First-principles data

r²SCAN+D3(BJ) predicts that β-GaS (P63/mmc) (+1.12% shear strain between [1-100] and [11-20]) has a total energy per atom referenced to zero strain of 0.383 meV per atom and a shearing stress (τ) of 0.511 GPa.